Pr2NF3 in C2/m was studied in r2SCAN meta-GGA (remark: 4f levels left out), where its energy above hull equals 0.0 meV/atom and its density equals 6.07 g/cm³. Within r2SCAN meta-GGA, HfTi2IrAu2Al3 in Amm2, #38 is found to have a mean Bader charge (Hf) of 1.74 e, a mean Bader charge (Ti) of 1.50 e, a mean Bader charge (Ir) of -4.25 e, a mean Bader charge (Au) of -2.93 e and a mean Bader charge (Al) of 1.79 e. CsC3ON3 in P21/c, #14 was studied in HSE06 hybrid DFT, where its calculated band gap equals 3.8 eV. Within r2SCAN meta-GGA, FeU2Se5 in C2/c, #15 is found to have a bulk modulus of 72 GPa. Within r2SCAN meta-GGA, SrAg2Al2 in P4/nmm, #129 (remark: metallic, and in good metals electrons carry most of the heat) is found to have a bulk over shear modulus of 2.69, a longitudinal sound speed of 4.19 km/s, a transverse sound speed of 2.09 km/s, a mean sound speed of 2.34 km/s, a Debye temperature of 249 K and a minimum lattice thermal conductivity of 0.59 W/(m K). CoIn(BO3)2 in R-3, #148 was studied in r2SCAN+U, where its nearest neighbours (B–O) equals 1.37 Å, its nearest neighbours (Co–O) equals 1.92 Å and its nearest neighbours (In–O) equals 2.17 Å. Sr2Ni4GeAs3 in P-4m2, #115 was studied in r2SCAN meta-GGA, where its interband ε2 (0.5 eV) equals 59, its interband ε2 (0.75 eV) equals 34, its interband ε2 (1 eV) equals 28, its interband ε2 (1.25 eV) equals 17, its interband ε2 (1.5 eV) equals 13 and its interband ε2 (2 eV) equals 9.2. Within r2SCAN meta-GGA, CaYRh2 in P4/mmm, #123 is found to have a states at the Fermi level per eV per atom of its element (Ca 3d) of 0.20, a states at the Fermi level per eV per atom of its element (Y 4d) of 0.35 and a states at the Fermi level per eV per atom of its element (Rh 4d) of 0.23. Within r2SCAN meta-GGA, CaAg2In2 in C2/m is found to have a field gradient Vzz (Ca) of 2.51 ×10²¹ V/m², a field gradient's asymmetry (Ca) of 0.79, a quadrupole coupling size (Ca) of 2.48 MHz, a highest NQR line (Ca) of 0.496 MHz, a field gradient Vzz (Ag) of 11.5 ×10²¹ V/m² and a field gradient's asymmetry (Ag) of 0.08. Hf2TiAl in Pmma, #51 was studied in r2SCAN meta-GGA, where its absorption of a small sphere in water (400 to 700 nm) equals 15 μm²/μm³ and its absorption of a small sphere in water (700 to 1350 nm) equals 3.9 μm²/μm³. Na2Au2SeS in Amm2 was studied in r2SCAN shifted to the HSE06 gap, where its onset of direct absorption at 1 per μm equals 3.26 eV, its calculated onset above band gap equals 0.43 eV, its onset of direct absorption at 10 per μm equals 3.62 eV, its direct absorption at 589 nm equals 0.00 per μm and its efficiency of an ideal solar cell 0.5 μm thick by direct absorption equals 2.8 %. paralaurionite (Pb(OH)Cl) was studied in r2SCAN+rVV10, where its bulk over shear modulus equals 2.59, its longitudinal sound speed equals 3.05 km/s, its transverse sound speed equals 1.54 km/s, its mean sound speed equals 1.73 km/s, its Debye temperature equals 199 K and its minimum lattice thermal conductivity equals 0.51 W/(m K). C13H16F3NO in P-1, #2 was studied in r2SCAN+rVV10 shifted to the HSE06 gap, where its onset of direct absorption at 1 per μm equals 4.96 eV, its calculated onset above band gap equals 0.01 eV, its onset of direct absorption at 10 per μm equals 5.00 eV, its direct absorption at 589 nm equals 0.00 per μm and its efficiency of an ideal solar cell 0.5 μm thick by direct absorption equals 0.0 %. Within r2SCAN meta-GGA, Mg2CrTiN4 in P2/m, #10 is found to have a plasma frequency of 1.64 eV, a rms Fermi velocity of 2.68 ×10⁵ m/s, a resistivity times mean free path of 51.6 ×10⁻¹⁶ Ω m², a lowest plasma frequency of 0.74 eV, a highest plasma frequency of 2.12 eV and a resistivity times mean free path along best axis of 31.2 ×10⁻¹⁶ Ω m². Within r2SCAN meta-GGA, Na3U2VS6 in C2/m, #12 is found to have a volume of 22 Å³ per atom. NaCdAlF6 in Pnma, #62 was studied in r2SCAN with spin–orbit coupling, where its r2SCAN gap with the coupling equals 5.65 eV.